Calculated properties

Crystal; System; Method; Remark; ¹⁷O NMR quadrupolar coupling parameter C_Q [MHz]
amorphous InGaZnO4 (cooled at 270 K/ps); O atom (bonded to 2 In and 1 Zn at 1.96 to 2.13 Å), defect-free, quenched sample 6; HSE06 on r²SCAN geometries; "such values missed their lab check; a learned potential made the glass"; 5.93